Computed values

With HSEsol, we obtain for an ultrathin sheet of ordered Sn$_{0.5}$Ge$_{0.5}$Se$_{2}$ (-1.2% equibiaxial in-plane strain) (remark: doubtful: the step to a band edge, which was taken from another method's bands, may not hold here) a calculated electronic band gap of 0.79 eV.
With PET-MAD-S 1.6 (machine-learned potential), we obtain for ordered Ta$_{0.5}$Nb$_{0.5}$SbO$_{5}$ [Pm, no. 6] (ε$_{biax}$ = -1.2% in the (001) plane) a mean atomic volume of 13.5 Å3/atom.
Calculations on TiTaGeSi$_{3}$ [C2, no. 5] with revTPSS (remark: doubtful: it includes the strain energy of another functional's geometry) yield a formation energy from the elements of -0.61 eV atom⁻¹.
Calculations on TaVMoO8 [Cm] with r2SCAN yield an electron band mass of 1.24 m0.
Calculations on ordered Si$_{0.25}$Ge$_{0.75}$O$_{2}$ [Pmmm, no. 47] with mBJ yield a calculated electronic band gap of 3.84 eV.
With PBEsol, we obtain for SmMn$_{2}$Si$_{2}$ [I4/mmm, no. 139] (ε$_{biax}$ = -3% in the (001) plane) a cell parameter a of 3.762 Å, a c-axis length of 10.70 Å, a ρ of 6.943 g/cm³, a mean nearest-neighbour distance of 2.455 Å, a minimum distance from Mn to its nearest neighbors of 2.329 Å and a first-shell Mn bond distance (max.) of 2.329 Å. Experiment gives unstrained SmMn2Si2 (ThCr2Si2 type, I4/mmm) a = 3.99, c = 10.509 Å (polycrystal, X-ray diffraction).
Calculations on PbSiAs$_{2}$ [R3m, no. 160] with rVV10 yield a formation energy from the elements of 0.13 eV atom⁻¹.
Calculations on SnWTe8 [P422] with PET-OMat-S (machine-learned potential) yield a formation energy from the elements of 0.05 eV atom⁻¹.
Calculations on Ag3GaO3 [R32] with SevenNet-0 (machine-learned potential) (remark: without LO-TO splitting) yield a maximum zone-center phonon frequency (no LO-TO splitting) of 640 cm^-1.
With HSE06, we obtain for a sheet of Cd2SeTe (remark: doubtful: the step to a band edge, which was taken from another method's bands, may not hold here) an ionization potential of 4.94 eV.
With r2SCAN, we obtain for a sheet of InS an ionization potential of 5.97 eV.
With PBE, we obtain for L12 SnNi3 [Pm-3m] a formation energy from the elements of -0.19 eV atom⁻¹. Measurements on SnNi3 (LT, P63/mmc) find a formation enthalpy of -93.8 kJ/mol (298 K).